Calculated properties

Ba<sub>6</sub>MgO<sub>2</sub>Pb (space group Fm-3m, cubic), +1% biaxial strain in the (001) plane
functional: r2SCAN
density: 5.270 g/cm³
mean distance to the nearest neighbour: 2.997 Å
shortest distance from Ba to its first shell of neighbours: 2.741 Å
longest distance from Ba to its first shell of neighbours: 2.795 Å
strain normal to the (001) plane: -0.973 %